First-principles data

When the (0 0 1) facet of Ba₄TeSe₂S [Imma, orthorhombic] (top layer Ba₂TeSe, then Ba₂SeS, from the bulk band edges) is calculated with r²SCAN+rVV10, the valence band maximum below the vacuum level is 4.9 eV.
When the (1 0 0) facet of CaLaFeSbO₆ [P1, triclinic] (top layer 2 O, then O, from the bulk band edges) is calculated with HSE06 hybrid DFT, the valence band maximum below the vacuum level is 4.7 eV.
When the (1 1 0) facet of antiperovskite Ca₃SnO (top layer half a layer of Ca, then CaSnO, from the bulk band edges) is calculated with r2SCAN meta-GGA (remark: The ionisation energy lies outside the usual range, so it may be wrong), the valence band maximum below the vacuum level is 1.8 eV.
We ran HSE06 hybrid DFT on the (011̄2) facet of gallium rhodium fluoride (GaRhF₆) [R3̄, rhombohedral] (top layer F, then 2 F, from the bulk band edges) and found that its valence band maximum below the vacuum level is 10.4 eV.
We ran HSE06 hybrid DFT on the (0 0 1) facet of CdZnSi₂As₄ [I4̄, tetragonal] (top layer half a layer of CdSi, then 2 As, from the bulk band edges) and found that its valence band maximum below the vacuum level is 4.8 eV.
We ran r²SCAN+rVV10 on the (0 0 1) facet of gold iodide (AuI) [P4₂/ncm, tetragonal] (top layer I, then 2 Au, from the bulk band edges) and found that its valence band maximum below the vacuum level is 5.0 eV.
When the (1 0 0) facet of sarcopside-type Ni₃(PO₄)₂ [P2₁/c, monoclinic] (top layer O, then NiPO₂, from the bulk band edges) is calculated with r²SCAN+U, the valence band maximum below the vacuum level is 8.2 eV.
We ran r2SCAN meta-GGA on the (0 0 1) facet of titanium nickel gallium antimonide (Ti₂Ni₂GaSb) [I4̄2d, tetragonal] (top layer half a layer of Ni, then Ti, from the bulk band edges) and found that its valence band maximum below the vacuum level is 4.5 eV.